DFT results

formula	system	method	remark	result
aluminum and scandium co-doped monoclinic ZrO2 (P21/c) on 6.25% and 6.25% of cation sites respectively, with 3.12% of O sites vacant for charge compensation	stress-free, Zr28Al2Sc2O62 SQS supercell, one configuration	r²SCAN+rVV10	-	mean static relative permittivity at constant strain 19.9; lowest eigenvalue of the clamped static dielectric tensor 16.7; intermediate principal low-frequency dielectric constant at constant strain, ionic plus electronic 20.3; largest principal static relative permittivity ε^S 22.5
Al-doped tetragonal (P42/nmc) HfO2 with Al on 6.25% of cation sites and compensating vacancies on 1.56% of O sites	Hf30Al2O63 SQS supercell, one configuration, matched to the polar phase's (111) plane at -2% biaxial strain, own lowest-energy orientation	r²SCAN	the same calculation in r2SCAN+rVV10 missed its lab check; the tetragonal cell is distorted, and is tetragonal only on average	mean static relative permittivity at constant strain 25.8; static κ normal to the film at fixed strain, fourfold axis about 55° off the film normal 27.6; lowest eigenvalue of the clamped static dielectric tensor 19.2; intermediate principal low-frequency dielectric constant at constant strain, ionic plus electronic 26.2; largest principal static relative permittivity ε^S 31.9
tetragonal P42/nmc ZrO2 with In and Nb substituting 3.12% and 3.12% of the cations, respectively	stress-free, Zr30InNbO64 SQS supercell, one configuration	LDA	the same calculation in r2SCAN+rVV10 missed its lab check	mean static relative permittivity at constant strain 43.1; lowest eigenvalue of the clamped static dielectric tensor 20.2; intermediate principal low-frequency dielectric constant at constant strain, ionic plus electronic 54.0; largest principal static relative permittivity ε^S 55.1
monoclinic (P21/c) Hf0.5Zr0.5O2 with Y on 6.25% of the cation sites, Gd on 6.25% of the cation sites and compensating vacancies on 3.12% of the O sites	stress-free, one quasi-random Hf14Zr14Y2Gd2O62 cell	GGA-PBEsol	-	mean static relative permittivity at constant strain 19.2; lowest eigenvalue of the clamped static dielectric tensor 16.5; intermediate principal low-frequency dielectric constant at constant strain, ionic plus electronic 19.6; largest principal static relative permittivity ε^S 21.4